At the ωB97X-D3(BJ) level, the gas-phase addition MoO2Cl2 + SiH4 → MoH(O)(SiH3O)Cl2 shows a net atomic charge of Mo in the product from Hirshfeld population analysis of 0.83 e and a net atomic charge of Si in the product from Hirshfeld population analysis of 0.40 e. At the optB88-vdW//rev-vdW-DF2 level, adsorbed Al(C2H5)2(acac) on the mixed Al/Co-terminated CoAl(110) surface (acac: acetylacetonate) (remark: the same calculation in rev-vdW-DF2 missed its lab check; the program warned about an electronic state) shows a chemisorption or physisorption energy (negative if bound) of -1.91 eV and a ΔEf [Al(s), CH4(g), H2O(g), H2(g) reference] of 3.93 eV. According to optB88-vdW//rev-vdW-DF2, MoF6* + SiH3* → MoF5* + SiH3F* on Mo(110) (remark: the same calculation in rev-vdW-DF2 missed its lab check; an adsorbed state has a lower form, perhaps behind a barrier; only an estimate, as no saddle converged) has an activation barrier with respect to the separately adsorbed reactants of 1.23 eV. According to PBE0-D3(BJ)//ωB97X-D3(BJ), the gas-phase reaction of a free electron with CF3OCF=CF2 to produce the negative ion CF2OCFCF2⁻ and one F atom (parent molecule: perfluoro(methyl vinyl ether)) (remark: not checked against measurements) has a thermodynamic energy threshold E_thr at 0 K of 3.36 eV. According to LAK with a full core hole on r²SCAN geometries, an O atom (neighbours Ga at 1.95 Å (which has 5 O), Zn at 2.06 Å (4 O), In at 2.12 Å (5 O), In at 2.29 Å (5 O); 1.58 Å from the defect) at an O vacancy (charge +2; the missing O was bonded to 1 In, 1 Ga and 2 Zn; nearest metals Ga at 2.0 Å, Zn at 2.1 Å, Zn at 2.2 Å, In at 2.4 Å and Ga at 3.5 Å) in amorphous InGaZnO4 (spectrum broadened by 1 eV, photon energies calibrated using the experimental ZnO peak) (remark: such values missed their lab check; a learned potential made the glass) has a photon energy of the 5th of 5 absorption maxima at the oxygen K edge of 545.0 eV. According to HSEsol, F on O's site next to Mg on Ga's site in beta-Ga2O3 (C2/m) (in its lowest form at each charge) (remark: the supercell may bias an open shell's anisotropy; not checked against measurements) has a gradient of formation energy against tensile biaxial strain, (001) plane, charge +1, p-type limit (EF at VBM) of -72 meV/% and a slope of defect formation energy vs. tensile strain, uniaxial stress along [100], charge +1, Fermi level at the valence band edge of -8 meV/%. According to HSE06, a vacancy of Zn next to a vacancy of Zn in zinc-blende ZnS (F-43m) (in its lowest form at each charge) (remark: the pair may not be bound; not checked against measurements) has a formation energy change ΔE_form at the VBM for defect charge -3 and a -1.5% hydrostatic change in cell volume of -102 meV, a formation energy change ΔE_form at the VBM for defect charge -3 and a +1.5% hydrostatic change in cell volume of 66 meV, a formation energy relative to the unstrained crystal at -2% biaxial strain in the (001) plane, most stable orientation, defect charge -3, Fermi energy at the valence band edge of -331 meV, a formation energy relative to the unstrained crystal at +2% biaxial strain in the (001) plane, most stable orientation, defect charge -3, Fermi energy at the valence band edge of -245 meV, a ΔE_form (-1% strain, uniaxial stress ∥ [110], q = -3, EF at VBM, most stable orientation) of -175 meV and a ΔE_form (+1% strain, uniaxial stress ∥ [110], q = -3, EF at VBM, most stable orientation) of -68 meV. At the r2SCAN level, an O atom (neighbours Ga at 1.85 Å (which has 3 O), In at 2.17 Å (6 O), In at 2.22 Å (6 O); 3.18 Å from the defect) at an O vacancy (charge +1; the missing O was bonded to 2 In, 1 Ga and 1 Zn; nearest metals Ga at 1.8 Å, In at 2.2 Å, In at 2.6 Å, Zn at 2.7 Å and Ga at 3.7 Å) in amorphous In-Ga-Zn-O (In:Ga:Zn = 3:1:2) (remark: a learned potential made the glass; it may ionize in a larger cell; this form is never the stable one in HSE06) shows a s-orbital spin population in the atom's PAW sphere of 0.005 electrons and a np↑ − np↓ within the atomic PAW sphere of 0.049 electrons. According to r²SCAN+rVV10, an M-phase (P21/c) ZrO2 (001) film with 2 layers of metal ions and vacuum on both sides (after in-plane lattice relaxation, areas referred to the as-cut slab, bare surfaces) (remark: not checked against measurements; the film left that phase as it relaxed, and what it became depends on the search) has an effective coordination number (ECoN) of cation layer 1, counted from the surface (average of the two surfaces) of 4.9. According to PBE0-D3(BJ), the gas-phase reaction YF3 → YF2 + F has an Y-F bond length to the leaving ligand in the reactant of 1.991 Å, a total Wiberg-Mayer bond order to the leaving ligand of 0.75, a relaxed force constant of the bond that breaks of 302 N/m, a net Bader charge on the leaving group in the reactant of -0.78 e and a vertical electronic dissociation energy (unrelaxed fragments) of 637 kJ mol⁻¹. At the r²SCAN+rVV10//rev-vdW-DF2 level, surface decomposition of Ta(CH3)Cl* to Ta(CH3)* + Cl* on the Al termination of Al3Ta(110) (remark: this method puts whole depositions too far uphill) shows an energy of reaction with all species adsorbed separately of 0.76 eV. According to r²SCAN+rVV10//rev-vdW-DF2, the elementary step cyclo[CH(O)CH2CH2CHCHCH]* + O* -> cyclo[CCH(O)CH2CH2CHCH]* + OH* on the Ru(10-11) surface (remark: not checked against measurements) has an energy of reaction with all species adsorbed separately of 0.26 eV. According to r²SCAN+rVV10, an S atom (bonded to H and C, and to Hf of the surface) of intact adsorbed MeSH on a-HfO2 with OH coverage of 6.7 nm⁻² (adsorbate coverage of 0.84 per nm²) (remark: one small patch, and a learned potential made the glass) has a length of the S–H bond of 1.35 Å, a length of the S–C bond of 1.81 Å, a S(adsorbate)-Hf(surface) bond distance of 2.96 Å and a height relative to the topmost heavy atom of the surface before adsorption of -1.1 Å. At the ωB97M-V/SMD//B3LYP-D4 level, the first intermediate in the aqueous cleavage of the Si-O bond of SiF3-OSi(OH)F2 (a cluster model of SiO2) by H3PO4 (3 further explicit waters, etchant at 1 mol/L, associative path; at this point: adduct) shows a Wiberg bond order between the central Si and the leaving O of 0.66, an intrinsic atomic orbital partial charge on the central silicon atom of 2.04 e and an intrinsic atomic orbital (IAO) charge of the departing oxygen of -1.02 e. At the PBEsol level, perovskite-type BaTiO3 co-doped on the Ti sublattice with 1 Y and 1 Ta per 8 formula units (lowest-energy config. found, stress = 0, SG Cm, pseudocubic a ≤ b ≤ c) (remark: the same calculation in r2SCAN+rVV10 missed its lab check; the cell is polar, so this may be a frozen ferroelectric's response) shows a soft-mode frequency (E ∥ a) of 130 cm^-1, a soft TO mode frequency for E ∥ b of 130 cm^-1, a wavenumber of the soft transverse optical phonon polarised along c of 149 cm^-1, a relative contribution of the soft mode to the lattice dielectric constant along a of 0.14, a soft-mode fraction of the ionic dielectric tensor component ε_ion,bb of 0.14 and a fractional soft-mode contribution to ε_ion along c of 0.38. According to rev-vdW-DF2, adsorbed CH3NC on β-phase Mo2N(001) with a mixed Mo–N termination has a shortest C-Mo distance (adsorbate C, surface Mo) of 2.14 Å, a shortest N-Mo distance (adsorbate N, surface Mo) of 2.20 Å, a length of the longest C-N bond within the adsorbed species of 1.46 Å and a d(C–H) in the adsorbate of 1.10 Å.